First-principles data

formula, symmetry, system, functional, remark, isotropic ¹¹⁹Sn hyperfine coupling constant A_iso [MHz], anisotropic ¹¹⁹Sn hyperfine coupling constant b (A∥ = a + 2b) [MHz]
rutile SnO2, "P42/mnm, tetragonal", "Sc atom occupying a Sn lattice site (Sc_Sn), charge +1, spin 1, about C2v symmetry, nucleus: Sn with 6 O at 2.04 to 2.09 Å, 4.81 Å from the atom with the most spin, mean of 4 alike", DFT-HSE06, the isotropic part lacks core polarization, 8.16, -0.40